Mo_{Se} (q = 0) (next to 2 Mo and 1 Pt) in a sheet of Mo1 Pt1 Se6 V1 (supercell size: 27 atoms) was studied in PBEsol, where its z_max − z_min of the atomic positions equals 3.867 Å, its mean radial displacement of the defect's first coordination shell (positive outward) equals 0.000 Å and its largest host-atom relaxation distance equals 0.479 Å. Ga_{Se} (q = 0) (site 3 of 4) in a sheet of Ga1 In7 Se8 (supercell size: 32 atoms) was studied in r²SCAN, where its z_max − z_min of the atomic positions equals 5.513 Å, its mean radial displacement of the defect's first coordination shell (positive outward) equals 0.182 Å and its largest host-atom relaxation distance equals 0.243 Å. Within PBEsol, V_{Se} (q = 0) (site 2 of 4) in a sheet of Nb3 Re1 Se8 (supercell size: 36 atoms) is found to have a z_max − z_min of the atomic positions of 3.582 Å, a mean radial displacement of the defect's first coordination shell (positive outward) of -0.059 Å and a largest host-atom relaxation distance of 0.166 Å. A neutral I vacancy (next to 2 Mg and 1 V) in a sheet of MgVI4 (36-atom cell) was studied in HSE06, where its z_max − z_min of the atomic positions equals 3.353 Å, its mean radial displacement of the defect's first coordination shell (positive outward) equals 0.055 Å and its largest host-atom relaxation distance equals 0.149 Å. Within HSE06, V_{Pb} (q = 0) in a sheet of Br6 Ca1 Pb2 (supercell size: 27 atoms) is found to have a z_max − z_min of the atomic positions of 3.429 Å, a mean radial displacement of the defect's first coordination shell (positive outward) of 0.112 Å and a largest host-atom relaxation distance of 0.477 Å. A neutral Cl vacancy in a sheet of LuHCl (24-atom cell) was studied in r²SCAN, where its z_max − z_min of the atomic positions equals 5.982 Å, its mean radial displacement of the defect's first coordination shell (positive outward) equals -0.015 Å and its largest host-atom relaxation distance equals 0.076 Å. Within r²SCAN, Te_{Se} (q = 0) in a sheet of In2 Se1 Te1 (supercell size: 36 atoms) is found to have a z_max − z_min of the atomic positions of 5.701 Å, a mean radial displacement of the defect's first coordination shell (positive outward) of 0.053 Å and a largest host-atom relaxation distance of 0.072 Å. Within HSE06, Br_{I} (2-fold site) in a sheet of I1 O1 Sc1 (12.5% Br-doped) is found to have a z_max − z_min of the atomic positions of 6.458 Å, a mean dopant–neighbour distance over the 2 closest atoms of 2.687 Å and a change in the in-plane area per atom of -0.529 %. Within r²SCAN, Te_{Se} (q = 0) in a sheet of Se1 Te1 Zr1 (supercell size: 48 atoms) is found to have a z_max − z_min of the atomic positions of 3.660 Å, a mean radial displacement of the defect's first coordination shell (positive outward) of 0.025 Å and a largest host-atom relaxation distance of 0.053 Å. V_{Mo} (q = 0) (site 1 of 2) in a sheet of Mo1 Re1 S4 (supercell size: 36 atoms) was studied in r²SCAN, where its z_max − z_min of the atomic positions equals 3.123 Å, its mean radial displacement of the defect's first coordination shell (positive outward) equals 0.056 Å and its largest host-atom relaxation distance equals 0.340 Å. I_{Tl} (q = 0) in a sheet of I1 La1 Tl1 (supercell size: 24 atoms) was studied in r²SCAN, where its z_max − z_min of the atomic positions equals 8.681 Å, its mean radial displacement of the defect's first coordination shell (positive outward) equals 0.022 Å and its largest host-atom relaxation distance equals 0.304 Å. Within r²SCAN, Vac_{S} (q = 0) (next to 2 Mo and 1 V) in a sheet of Mo1 S4 V1 (supercell size: 36 atoms) is found to have a z_max − z_min of the atomic positions of 3.121 Å, a mean radial displacement of the defect's first coordination shell (positive outward) of 0.167 Å and a largest host-atom relaxation distance of 0.449 Å. Within r²SCAN, V_{Br} (q = 0) (site 3 of 4) in a sheet of Br8 Nb3 (supercell size: 33 atoms) is found to have a z_max − z_min of the atomic positions of 3.913 Å, a mean radial displacement of the defect's first coordination shell (positive outward) of 0.171 Å and a largest host-atom relaxation distance of 0.185 Å. Within PBEsol, a (110) film of Na2LiCoH6 (about 7 Å thick, with F for the outermost H) is found to have a z_max − z_min of the atomic positions of 7.537 Å and a nearest-neighbour distance from a substitution site to the rest of the slab of 1.868 Å. Within HSE06+D3, a sheet of LuH2Br (space group R-3m) (2 layers) is found to have a z_max − z_min of the atomic positions of 17.32 Å and an average interlayer distance d of 10.39 Å. V_{Sn} (q = 0) in a sheet of Cl6 Cu2 Sn1 (supercell size: 36 atoms) was studied in r²SCAN, where its z_max − z_min of the atomic positions equals 3.112 Å, its mean radial displacement of the defect's first coordination shell (positive outward) equals 0.137 Å and its largest host-atom relaxation distance equals 0.775 Å.